Calculated properties

crystal & space group & system & method & remark & ⁵⁷Fe hyperfine principal value of smallest magnitude [MHz] & ⁵⁷Fe hyperfine principal value of intermediate magnitude [MHz] & principal ⁵⁷Fe hyperfine coupling constant of largest magnitude [MHz] & core polarisation contribution to the ⁵⁷Fe Fermi contact coupling [MHz] \\
\hline
beta-Ga2O3 & C2/m & Fe on Ga's site next to S on O's site, charge 0, spin 5/2, on the O site with 3 Ga at a mean 1.91 Å and the Ga site with 6 O at a mean 2.00 Å, about C1 symmetry, nucleus: Fe with 5 O at 1.94 to 2.15 Å and 1 S at 2.31 Å, part of the defect and with the most spin & HSE & transition-metal guests' couplings missed their lab check; the orbital term is left out, and may be large & -19.6 & -19.7 & -20.8 & -29.4 \\